Computed values

r2SCAN+rVV10 gives the ligand transfer F* + Al(CH3)3 → CH3* + AlF(CH3)2, which hands CH3 to a top La atom (originally bonded to 9 F; already with 1 CH3 in place of as many F) on LaF3(0001) (1.33 nm² cell) (remark: the ligand ends on another atom) a C-La distance in the product between the atoms that were meant to bond of 3.77 Å.